DFT results

Task: estimate the DFT (r2SCAN) result for Y2PtAu3 in Pmm2.
Answer: wavelength of the reflectance dip 520 nm and reflectivity at the bottom of the spectral dip 35 %

Q: What does DFT (r2SCAN) give for tetragonal ZrNi₂Ga₂ in P4/nmm?
A: The wavelength of the reflectance dip is 450 nm and the reflectivity at the bottom of the spectral dip is 40 %.

Task: estimate the DFT (r2SCAN) result for orthorhombic CaCuP₂ in Fmm2.
Answer: wavelength of the reflectance dip 490 nm and reflectivity at the bottom of the spectral dip 30 %

Q: What does DFT (r2SCAN) give for orthorhombic Rh₅IrZn₆ in Cmmm?
A: The wavelength of the reflectance dip is 590 nm and the reflectivity at the bottom of the spectral dip is 43 %.

Q: What does r²SCAN+rVV10 give for orthorhombic La₄SbP₃ in Pmmm?
A: The wavelength of the reflectance dip is 520 nm and the reflectivity at the bottom of the spectral dip is 31 %.

Task: estimate the DFT (r2SCAN) result for orthorhombic Sc₆PtCu₅ in Cmmm.
Answer: wavelength of the reflectance dip 460 nm and reflectivity at the bottom of the spectral dip 26 %

Task: estimate the DFT (r2SCAN) result for tetragonal Fe₅Ni in P4/mmm.
Answer: wavelength of the reflectance dip 410 nm and reflectivity at the bottom of the spectral dip 51 %

Q: What does DFT (r2SCAN) give for tetragonal LaZnAl₃ in I-4m2?
A: The wavelength of the reflectance dip is 720 nm and the reflectivity at the bottom of the spectral dip is 58 %.

Task: estimate the DFT (r2SCAN) result for tetragonal MoFe₃ in P4/mmm.
Answer: wavelength of the reflectance dip 460 nm and reflectivity at the bottom of the spectral dip 54 %

Q: What does DFT (r2SCAN) give for tetragonal La₂MgCoSn in P4/mmm?
A: The wavelength of the reflectance dip is 500 nm and the reflectivity at the bottom of the spectral dip is 45 %.

Task: estimate the DFT (r2SCAN) result for Bi2Ta3S6 in P63/mcm.
Answer: wavelength of the reflectance dip 520 nm and reflectivity at the bottom of the spectral dip 32 %

Task: estimate the DFT (r2SCAN) result for rhombohedral MgCu₄Si₂ in R-3m.
Answer: wavelength of the reflectance dip 740 nm and reflectivity at the bottom of the spectral dip 42 %

Task: estimate the DFT (r2SCAN) result for cubic CaScAgIn in F-43m.
Answer: wavelength of the reflectance dip 400 nm and reflectivity at the bottom of the spectral dip 39 %

Q: What does DFT (r2SCAN) give for orthorhombic SrCu₅As₂ in Immm?
A: The wavelength of the reflectance dip is 620 nm and the reflectivity at the bottom of the spectral dip is 30 %.

Task: estimate the DFT (r2SCAN) result for C15 CeNi₂.
Answer: wavelength of the reflectance dip 460 nm and reflectivity at the bottom of the spectral dip 61 %

Task: estimate the DFT (r2SCAN) result for rhombohedral Li₂PtAl₂ in R-3m.
Answer: wavelength of the reflectance dip 410 nm and reflectivity at the bottom of the spectral dip 24 %

Task: estimate the DFT (r2SCAN) result for tetragonal MoCrAl in I4mm.
Answer: wavelength of the reflectance dip 440 nm and reflectivity at the bottom of the spectral dip 51 %

Q: What does DFT (r2SCAN) give for cubic YMgAgAl in F-43m?
A: The wavelength of the reflectance dip is 550 nm and the reflectivity at the bottom of the spectral dip is 42 %.

Q: What does DFT (r2SCAN) give for monoclinic Hf₂Zr₃ in C2/c?
A: The wavelength of the reflectance dip is 700 nm and the reflectivity at the bottom of the spectral dip is 58 %.

Q: What does DFT (r2SCAN) give for cubic RhAl₇ in Fm-3m?
A: The wavelength of the reflectance dip is 580 nm and the reflectivity at the bottom of the spectral dip is 68 %.

Task: estimate the DFT (r2SCAN) result for orthorhombic Zr₃RhCu₂ in Cmmm.
Answer: wavelength of the reflectance dip 420 nm and reflectivity at the bottom of the spectral dip 35 %

Q: What does DFT (r2SCAN) give for tetragonal ZrGa₂ in I4₁/amd?
A: The wavelength of the reflectance dip is 630 nm and the reflectivity at the bottom of the spectral dip is 52 %.

Task: estimate the DFT (r2SCAN) result for cubic NiPtCuIn in F-43m.
Answer: wavelength of the reflectance dip 750 nm and reflectivity at the bottom of the spectral dip 55 %

Q: What does DFT (r2SCAN) give for monoclinic Sr₂AuZn in P2₁/m?
A: The wavelength of the reflectance dip is 410 nm and the reflectivity at the bottom of the spectral dip is 40 %.

Task: estimate the DFT (r2SCAN) result for tetragonal HfZrTiZn in P4mm.
Answer: wavelength of the reflectance dip 460 nm and reflectivity at the bottom of the spectral dip 45 %

Q: What does DFT (r2SCAN) give for tetragonal MnFePd₆ in P4/mmm?
A: The wavelength of the reflectance dip is 570 nm and the reflectivity at the bottom of the spectral dip is 56 %.

Task: estimate the DFT (r2SCAN) result for orthorhombic SrRh₂B₂ in Fddd.
Answer: wavelength of the reflectance dip 670 nm and reflectivity at the bottom of the spectral dip 44 %

Q: What does DFT (r2SCAN) give for tetragonal AuZnIn₄ in P4/mmm?
A: The wavelength of the reflectance dip is 430 nm and the reflectivity at the bottom of the spectral dip is 76 %.

Q: What does r²SCAN+rVV10 give for rhombohedral PtTe in R-3m?
A: The wavelength of the reflectance dip is 700 nm and the reflectivity at the bottom of the spectral dip is 56 %.

Q: What does DFT (r2SCAN) give for trigonal Ba₃SnSb₂O₉ in P-3m1?
A: The wavelength of the reflectance dip is 500 nm and the reflectivity at the bottom of the spectral dip is 3 %.

Task: estimate the DFT (r2SCAN) result for hexagonal Ti₄InSbN₂ in P-6m2.
Answer: wavelength of the reflectance dip 560 nm and reflectivity at the bottom of the spectral dip 51 %

Task: estimate the DFT (r2SCAN) result for tetragonal Ca₄In₃Al in P4/mmm.
Answer: wavelength of the reflectance dip 520 nm and reflectivity at the bottom of the spectral dip 50 %